crystal & case & functional & remark & transition-state energy relative to the separated reactants [eV] & activation barrier from the adsorbed state [eV] & shift of the transition-state energy by the inhibitor, inhibited less uninhibited surface, each at its best site [eV] & adsorbed-product state energy with respect to the isolated reactants [eV] & overall energy change of reaction from isolated reactants to isolated products [eV] \\
\hline
amorphous SiO2 film surface with an areal OH density of 4.1/nm² & reaction Mo(CO)6 → Mo(CO)5* + CO at a full inhibitor layer of methanesulfonic acid (bound by MeSO3H + OH* → CH3SO3* + H2O; 3.4 per nm²), A = 1.45 nm² per cell & HSE06-D3(BJ)//r2SCAN+rVV10 & not checked against measurements; one patch of a glass that a learned potential made; the slab has a lower form & 1.36 & 2.04 & 1.11 & 1.22 & 1.34 \\